{"compound": "the reaction chain-C6* → CCCC* + C2* on Ni/Si-terminated NiSi(111)", "system": "chain-C6: a chain of bare carbon atoms", "method": "RPBE//rev-vdW-DF2", "remark": "the surface itself rearranges; the saddle has no imaginary mode on a rigid slab; the barrier may be too low, as DFT didn't follow the whole path", "activation barrier relative to the adsorbed reactant [eV]": 1.10}
{"compound": "gas-phase ion-pair dissociation e⁻ + SiCl(OH) → Si(OH)⁺ + Cl⁻ + e⁻", "method": "CCSD(T)//ωB97X-D3(BJ)", "remark": "not checked against measurements", "thermochemical onset at 0 K [eV]": 7.71}
{"compound": "wurtzite GaN", "space_group": "P63mc", "system": "Si on N's site, net spin 1 μB at charge +2 and 2 μB at charge +1, in a metastable form at charge +2", "method": "HSE", "remark": "one charge is never the lowest (negative U); the same atoms are lower as another defect; the carrier changes its orbital on the way; such barriers missed their lab check, and real ones can be far lower", "Marcus barrier height for hole trapping at the defect with charge +1 [eV]": 0.00}
{"compound": "bare Cu(111)", "system": "reaction [C6H13S]* + Hf(NMe2)4 → NMe2* + [C6H13S]Hf(NMe2)3 (Hf(NMe2)4 = tetrakis(dimethylamido)hafnium) at a full inhibitor layer of hexanethiol (bound by HexSH → C6H13S* + ½ H2; 6.1 per nm²), less one molecule per cell,, 1.48 nm² cell, gas at 10 Pa", "method": "transition-state theory on r2SCAN+rVV10", "remark": "not checked against measurements; from a constrained structure, not a true saddle; the final products' energy is unknown; with estimated vibrations", "log₁₀ of the net reaction rate per surface site (s⁻¹) at 150 °C, side reactions ignored": -64.0, "log₁₀ of the net reaction rate per surface site (s⁻¹) at 250 °C, side reactions ignored": -52.8, "log₁₀ of the net reaction rate per surface site (s⁻¹) at 350 °C, side reactions ignored": -45.2}
{"compound": "4H-silicon carbide", "system": "O interstitial, 4H polytype, charge -1, spin 1/2, about Cs symmetry, nucleus: C with 4 Si at 1.89 to 1.90 Å, 3.52 Å from the atom with the most spin, mean of 2 alike", "method": "DD-PBE0 on HSE06 geometries", "remark": "this charge is never the stable one; probably depends on the cell's size", "carbon-13 contact hyperfine coupling [MHz]": 42.0, "b(¹³C) (where A∥ = a + 2b) [MHz]": 0.12, "Voronoi spin population of the atom [electrons]": 0.008}
{"compound": "reaction cod* + O* → cyclo[CCH2CH2CHCHCH2CH2CH]* + OH* on Ir(211)", "system": "cod: 1,5-cyclooctadiene", "method": "optB88-vdW//rev-vdW-DF2", "remark": "the same calculation in rev-vdW-DF2 missed its lab check", "E_a relative to separately adsorbed reactants [eV]": 1.62}
{"compound": "the gas-phase reaction SbH2 → SbH + H", "method": "a collision-limit estimate on PBE0-D3(BJ)", "remark": "not checked against measurements", "log10 of an upper bound on the high-pressure rate constant in s⁻¹ at 200 °C": -12.6, "log10 of an upper bound on the high-pressure rate constant in s⁻¹ at 300 °C": -7.7, "log10 of an upper bound on the high-pressure rate constant in s⁻¹ at 400 °C": -4.2}
{"compound": "bare Ta(110) surface", "system": "ordered monolayer of the carboxylic acid C19H38O2 (R-COOH → RCOO* + ½ H2, R = octadecyl), areal density 5.21 nm⁻², 2-molecule supercell", "method": "optB88-vdW on rev-vdW-DF2 geometries", "remark": "this kind of calculation missed its lab check; such changes were mostly too negative; noisy by about 0.05 eV; a carboxylate has bent over, and binds through its carbon too", "work function shift ΔΦ on coating [eV]": -1.49}
{"compound": "free-standing HfO2 slab (parent phase: polar orthorhombic Pca21, orientation: (110), cation layers: 8)", "system": "polarization along c, NH substituted for O on both surfaces, 1 per surface per 36 Å² cell", "method": "r2SCAN+rVV10", "remark": "not checked against measurements", "bulk-referenced out-of-plane strain between cation planes 1 and 2 (labeled from the surface, two-face average) [%]": -15.4, "bulk-referenced out-of-plane strain between cation planes 2 and 3 (labeled from the surface, two-face average) [%]": 6.7, "bulk-referenced out-of-plane strain between cation planes 3 and 4 (labeled from the surface, two-face average) [%]": -4.7, "bulk-referenced out-of-plane strain between cation planes 4 and 5 (labeled from the surface, two-face average) [%]": 2.8}
{"compound": "substitutional Cl on the Se site in freestanding InSe monolayer", "method": "r2SCAN+rVV10", "remark": "depends on the cell's size; a lower bound, as the guest's own compounds aren't counted; not checked against measurements", "neutral defect formation energy (In-rich, Cl from Cl2 gas) [eV]": -0.67, "neutral defect formation energy (Se-rich, Cl from Cl2 gas) [eV]": 0.53}
{"compound": "pair of neutral He and Tc atoms in vacuum", "system": "lowest electronic state found, relative to the separated-atom limit", "method": "scalar-relativistic CCSD(T)", "remark": "not checked against measurements", "pair potential V(r) at r = 2.2 Å [eV]": 0.564, "pair potential V(r) at r = 2.4 Å [eV]": 0.382, "pair potential V(r) at r = 2.6 Å [eV]": 0.252}
{"compound": "trinickel silicide", "space_group": "Pm-3m, No. 221", "system": "Ni excess of 0.2 at.%", "method": "RPBE + transition-state theory with r2SCAN vibrations", "remark": "the same calculation in r2SCAN missed its lab check on diffusion in compounds; uses lower magnetic states in which it wasn't relaxed", "Arrhenius activation energy of the Ni net-transport diffusion coefficient (not the tracer one) at 300 °C [eV]": 2.56, "log10 D_Ni (cm²/s) at 100 °C, net transport, not tracer": -34.3, "log10 D_Ni (cm²/s) at 300 °C, net transport, not tracer": -22.3, "log10 D_Ni (cm²/s) at 400 °C, net transport, not tracer": -18.9}
{"compound": "gas-phase reaction Ru(EtCp)Et(CO)2 → Ru(EtCp)H(CO)2 + C2H4", "method": "PBE0-D3(BJ)", "modulus of the imaginary harmonic frequency of the transition structure [cm⁻¹]": 487, "r‡(C···H), breaking [Å]": 1.737, "r‡(Ru···C), breaking [Å]": 2.156, "r‡(Ru···H), forming [Å]": 1.636}
{"compound": "gas-phase dissociative electron attachment e⁻ + TaF5(SMe2) → TaF4(SMe2)⁻ (as loosely held pieces) + F", "method": "B2GP-PLYP-D3(BJ)//ωB97X-D3(BJ)", "remark": "not checked against measurements", "thermochemical onset at 0 K [eV]": 4.88}
{"compound": "α-quartz silicon dioxide", "space_group": "P3_221, No. 154", "system": "Cu interstitial paired with a C dopant on an O site, charge 0, spin 1/2, about C1 symmetry, nucleus: O with 2 Si at 1.60 to 1.65 Å, 2.79 Å from the atom with the most spin", "method": "r2SCAN on HSE06 geometries", "e²qQ/h for ¹⁷O [MHz]": -5.10, "Voronoi spin population of the atom [electrons]": 0.011}
{"compound": "CH3 on the (111) surface of rhodium precovered with 4.0 CHC species per nm²", "system": "surface cell area 1.01 nm²", "method": "rev-vdW-DF2", "remark": "this method missed its lab check on clean surfaces; the surface itself rearranges; the layer rearranges into a lower form than its reference", "energy of adsorption (negative = exothermic) [eV]": -1.97, "adsorption energy penalty vs. the clean surface (positive = weaker binding) [eV]": 0.16}
{"compound": "2H-tungsten diselenide", "system": "Cl dopant on a Se site", "method": "r2SCAN+rVV10", "Bader charge on Cl for defect charge state q = +1 [e]": -0.57}
{"compound": "tetragonal P42/nmc Hf0.5Zr0.5O2 with Ca substituting 3.12% of the cation sites and charge-compensating vacancies on 1.56% of the O sites", "system": "lattice-matched to the polar phase's (111) plane under 0% biaxial strain, own minimum-energy orientation, cation disorder from a single Zr16Hf15CaO63 SQS", "method": "r2SCAN+rVV10", "remark": "this method missed its lab check; functionals disagree widely", "mean static dielectric constant at fixed strain": 56.9, "static ε_zz at fixed strain, z along the film normal and the fourfold axis at about 55° to z": 69.3, "minimum principal value of the static relative permittivity tensor at fixed strain": 19.4, "median principal value of the static relative permittivity tensor, constant strain": 59.2, "largest principal low-frequency dielectric constant, clamped (fixed strain)": 92.0}
{"compound": "L12 scandium trialuminide", "system": "Mg dopant on a Sc site", "method": "GGA-PBEsol", "remark": "not checked against measurements", "relaxation volume ΔV_rel [Å³]": 2.4, "formation energy sensitivity to equibiaxial tensile strain in the (001) plane, ∂E_form/∂ε [meV/%]": -22, "dE_f/dε (uniaxial stress ∥ [100], tensile ε > 0) [meV/%]": -9}
{"compound": "gas-phase dissociative electron attachment e⁻ + Mo(iPrCp)2H2 → Mo(iPrCp)H2⁻ + iPrCp", "method": "PBE0-D3(BJ)//ωB97X-D3(BJ)", "remark": "not checked against measurements; the double hybrid and the other functionals disagree; a ground state's spin is unsure", "thermochemical onset at 0 K [eV]": 3.85}
{"compound": "amorphous silicon nitride with 20 at.% incorporated H (SiN:H, simulated as Si44N62H26)", "system": "one CO molecule", "method": "transition-state theory on PBE0-D3(BJ) on r2SCAN+rVV10 geometries", "remark": "not checked against measurements; the glass is a bond-switching model; for the intact gas, which may also react with the glass; uncertain by an order of magnitude or more; a real film may be far more permeable; in some cells what the saddle joins is unconfirmed, or the gas reacts beyond the saddle", "log10 of the permeability coefficient in mol/(m·s·Pa) at infinite dilution and 25 °C, median over 5 simulation cells": -60.0, "log10 of the permeability coefficient in mol/(m·s·Pa) at infinite dilution and 200 °C, median over 5 simulation cells": -43.7, "log10 of the permeability coefficient in mol/(m·s·Pa) at infinite dilution and 400 °C, median over 5 simulation cells": -35.4}
{"compound": "cobalt disilicide", "space_group": "Fm-3m, No. 225", "system": "Rh dopant on a Si site", "method": "r²SCAN", "Ω_rel (supercell size: 192 sites) [Å³]": 3.7, "distance from the point-defect atom to the closest cobalt atom [Å]": 2.33, "Bader charge of the Rh defect atom [e]": -0.32}
{"compound": "rearranged fluorinated β-Ga2O3(010) (terminal F and μ-F) + 5.8 adsorbed HF/nm²", "system": "1.37 nm² surface cell", "method": "r2SCAN+rVV10", "remark": "a rebuilt layer, which a real surface needn't reach", "mean Bader charge on the unmodified surface, lifted Ga bonded to 2 added F [e]": 2.08, "mean q_Bader(Ga) after modification, lifted surface Ga bonded to 2 added F atoms [e]": 2.19, "mean length of the intact back bonds to F before the modification (lifted surface Ga bonded to 2 F of the added atoms) [Å]": 1.954, "mean length of the intact back bonds to F after the modification (lifted surface Ga bonded to 2 F of the added atoms) [Å]": 1.918}
{"compound": "fivefold site of ScF3(100)", "system": "reaction ScI* + 2 F* → Sc vacancy + ScF2I(g) at a top Sc atom (originally bonded to 5 F), 1.62 nm² surface cell", "method": "r2SCAN+rVV10", "remark": "not checked against measurements; the vacancy's form may be peculiar to r2SCAN+rVV10", "etch product desorption energy [eV]": 5.57}
{"compound": "initially bare bixbyite-type Y2O3(111) after O → 2 Cl exchange at 4.6 O sites per nm²", "system": "reaction O(surface) + Cl2(g) → 2 Cl(surface) + 1/2 O2(g), 1.94 nm² surface cell", "method": "r2SCAN+rVV10", "remark": "not checked against measurements; a rebuilt layer, which a real surface needn't reach", "mean energy change of the reaction on going from zero to this coverage [eV]": -2.20}
{"compound": "amorphous InGaZnO4", "system": "Ga atom (neighbours O at 1.86, 1.87, 1.99 and 2.02 Å; H at 1.65 Å; nearest metal Zn at 2.93 Å; 1.65 Å from the defect) at an O vacancy holding one H (charge -1; as H on metal; the missing O was bonded to 3 In and 1 Ga; nearest metals Ga at 2.0 Å, Ga at 2.2 Å, In at 2.3 Å, In at 2.3 Å and In at 2.9 Å)", "method": "r²SCAN", "remark": "such values missed their lab check; a learned potential made the glass; metals trap two of the electrons, and in HSE06 such forms are almost never as stable as charge +1; includes a lasting rearrangement of the glass", "⁷¹Ga quadrupolar coupling constant C_Q [MHz]": -24.3, "asymmetry η_Q of the quadrupole coupling tensor": 0.66}
{"compound": "polar orthorhombic (Pca21) Hf0.5Zr0.5O2 with Sb on 12.5% of the cation sites and compensating vacancies on 3.12% of the O sites", "system": "stress-free, one quasi-random Hf14Zr14Sb4O62 cell", "method": "HSE", "remark": "not checked against measurements", "calculated bandgap energy (counting any defect levels) [eV]": 3.56}
{"compound": "interstitial O at the coincidence interface of B20 CoSi(001) with TiN(001)", "system": "one solute atom per 0.77 nm², matched at 4:9 surface cells, rotated by 0°, TiN strained by -2.4% and -2.4%", "method": "r²SCAN", "remark": "not checked against measurements; an idealized interface, with no sites tried inside the TiN; may not be fully relaxed; the host has moments that may be an artifact; the interface was relaxed in a higher electronic state", "ΔE_seg for the preferred segregation site, vs an interstitial site in bulk CoSi (<0 = bound) [eV]": -3.49}
{"compound": "aqueous-phase redox equilibrium [Mn(OH)2(H2O)4]⁺ + e⁻ ⇌ [Mn(OH)2(H2O)4]⁰", "method": "PBE0-D3(BJ)/SMD//B3LYP-D4 with 12 explicit outer waters", "remark": "the method's mean absolute error on like measurements is 0.19 V", "E°_red (vs. SHE) [V]": 0.55}
{"compound": "Sc-substituted wurtzite GaN (25% cation-site substitution)", "system": "film orientation (0001), -3% biaxial strain, single quasi-random Ga36Sc12N48 supercell, lowest unconstrained path located for switching 48 formula units", "method": "LDA", "remark": "not checked against measurements", "polarization switching barrier [meV per formula unit]": 107.8}
{"compound": "the gas-phase dissociation MoO2Cl2 → MoOCl2 + O", "method": "PBE0-D3(BJ)//ωB97X-D3(BJ)", "remark": "not checked against measurements", "bond dissociation energy at 0 K [eV]": 5.85}
{"compound": "W_4 on fully CH3-terminated Si(111) (one CH3 on each top Si atom)", "system": "energetically best arrangement flat on the substrate", "method": "r2SCAN+rVV10", "smallest W-W separation within the cluster [Å]": 2.29, "shortest adsorbate–H(surface) distance [Å]": 2.34, "Σq_Bader over the cluster atoms [e]": 0.12, "total Hirshfeld spin moment of the cluster [μ_B]": 0.0, "cluster–support adhesion energy, E_adh (gas-phase cluster fixed in the adsorbed geometry as reference, positive for binding) [eV]": 0.89}